Computed values

1. BaGa2Se4 (Cccm), temperature: 300: r²SCAN maximum directional lattice thermal conductivity at room temperature from the Boltzmann transport equation with r2SCAN 4.05 W m⁻¹ K⁻¹, average LTC at room temperature excluding isotope scattering, from r2SCAN Boltzmann transport calculations 2.36 W m⁻¹ K⁻¹, Γ$_{4ph}$/Γ$_{total}$ of heat-carrying phonons at room temperature (r2SCAN, BTE) 8 %, phonon mean free path at which the normalized cumulative κ$_{L}$ reaches 0.5 (BTE with r2SCAN, T = 300 K) 24.0 nm
2. CsCdF3 (cesium cadmium fluoride) (P6_3/mmc): r²SCAN, of the electrons alone, at long wavelengths refractive index n 1.502, optical anisotropy Δn 0.030
3. TlPb2Nb3O10 (C2/m): r²SCAN, averaged at 300 K ⟨m$_{h}$*⟩ 3.98 m₀
4. KPtP (P2$_{1}$3): r²SCAN ρ(300 K) for 8 nm × 8 nm wire from r2SCAN 65.5 μΩ·cm